DFT results

When YPdP (space group F-43m, No. 216) is calculated with LDA, the hole effective mass (harmonic mean over directions) is 0.165 mₑ, the G_H is 40.03 GPa, the polycrystalline Young's modulus (Hill) is 108.8 GPa, the elastic stiffness coefficient c11 is 172.1 GPa and the elastic stiffness coefficient c12 is 106.3 GPa.

We ran HSE06 on AlB2-type calcium disilicide (space group P6/mmm, No. 191) and found that its lowest zone-centre optic mode frequency (negative when imaginary) is -87.71 cm-1.

We ran HSE06 on SrZrPbO₅ (space group P-1, No. 2) (on the lattice of CaZrPbO5) and found that its theoretical band gap is 2.97 eV.

We ran r2SCAN on CsCaSbCl₆ (space group P312, No. 149) and found that its average electron effective mass is 1.37 mₑ.